Calculations on NH3 adsorbed on Ru(10-15) precovered with 1.2 dmbd per nm² (1.69 nm² cell, dmbd: 2,3-dimethylbutadiene) with RPBE//rev-vdW-DF2 (remark: the same calculation in rev-vdW-DF2 missed its lab check on clean surfaces; the clean surface's cell may differ in width) yield a change in adsorption energy from the clean surface (positive if weaker) of 0.15 eV.
Calculations on the reactant-side complex (gas-phase protolysis, GeH2(OH)2 + H2O → GeH(OH)3 + H2) (spin singlet) with ωB97M-V//ωB97X-D3(BJ) (remark: not checked against measurements) yield an enthalpy at 298 K relative to the separated reactants of -28.8 kJ/mol.